Computed values

| crystal | space group | system | functional | remark | electron band mass [m0] | observed |
|---|---|---|---|---|---|---|
| WZ GaAs | - | (11-20) in-plane biaxial strain of -3% | HSE06 | - | 0.15 | unstrained GaAs (zincblende, F-43m): electron mass 0.065 m_e (300 K) |
| Ga$_5$Al$_3$Se$_7$S | P3m1 | - | r²SCAN+D3(BJ) | doubtful | 0.28 | - |
| InGa6P4As3 | R3m | - | PBEsol | - | 0.06 | - |
| Na$_2$ZnSnSe$_4$ | I-42m | - | revTPSS | doubtful | 0.42 | - |
| Cs4Ag2AsSb | Amm2 | - | r2SCAN | doubtful | 0.42 | - |
| CuCNTe | P6$_3$mc | - | PBEsol | - | 0.67 | - |
| Bi$_2$S$_2$Te | Immm | - | rev-vdW-DF2 | doubtful | 0.15 | - |
| rocksaline MgWN$_2$ | - | - | AM05 | doubtful | 0.46 | - |
| CsGeO$_6$Br | P312 | - | PBEsol | doubtful: two programs disagree under PBEsol | 0.70 | - |
| Cd3Hg2S4Se | I-4m2 | - | LDA | doubtful: the gap is so narrow that the bands may be inverted | 0.04 | - |
| C$_{11}$H$_{12}$FIN$_4$O$_3$ | P1 | external pressure of 2 GPa | LDA | doubtful | 1.71 | - |
| dolomite (CaMgC$_2$O$_6$) | - | - | optB88-vdW | - | 2.06 | - |
| YAB (YAl3B4O12) | R32 | - | r2SCAN | doubtful | 2.65 | - |
| Lu$_2$ScAlO$_6$ | C2/m | - | r²SCAN+D3(BJ)-ATM | - | 0.62 | - |
| SrZrBiSbO$_8$ | Cm | - | r2SCAN | - | 0.34 | - |
| CO$_2$ phase I | - | +3% strain applied along the [110] axis | HSE06+D3 | - | 0.71 | - |
| 2H-LiTaS$_2$ | - | -0.5% strain applied along the [1-100] axis | r2SCAN | doubtful | 0.50 | - |
| TiCl$_2$ | Fmm2 | (010) in-plane biaxial strain of +0.5% | OFR2 | doubtful | 1.19 | - |
| AuS$_2$Cl | C222$_1$ | -1% strain applied along the [100] axis | TASK | - | 0.72 | - |
| Rb$_3$RhClF$_5$ | Cm | - | PBEsol | doubtful | 4.36 | - |
| C$_9$H$_7$N$_3$ | P-1 | - | rVV10 | - | 1.65 | - |
| NaBa$_4$Ta$_3$O$_{12}$ | Im-3m | applied [110]–[001] shear of +1.5% | HSE06 | - | 0.77 | - |
| Zr$_3$TiSe$_8$ | P-43m | - | HSE12 | doubtful | 0.86 | - |
| Rb$_3$NbSe$_3$Te | Cmc2$_1$ | Cm ordering, 40% unlike pairs | MGGAC | - | 1.20 | - |
| F6LaNaRb2 | No. 87 | - | HSE06 | - | 0.52 | - |
| BaSrSnS$_4$ | P2$_1$/m | - | r2SCAN | - | 0.53 | - |
| Lu2Pt2O7 | Fd-3m | -3.6% biaxial strain in the (111) plane, other dimensions held | r2SCAN | - | 1.13 | - |
| monoclinic Ag$_2$CO$_3$ | - | +1.5% strain applied along the [100] axis | LAK | - | 0.66 | - |
| RbIn$_3$I$_4$ | Cmmm | - | PBEsol | doubtful | 0.28 | - |
| Ag$_2$AlGaO$_4$ | C2/m | - | vdW-DF2 | - | 0.41 | - |
| K$_2$NaGeOF$_5$ | I4mm | (110) in-plane biaxial strain of +0.75% | HSE06 | - | 0.54 | - |
| CuPN2 | I-42d | +1.6% biaxial strain in the (100) plane | r2SCAN | - | 0.40 | - |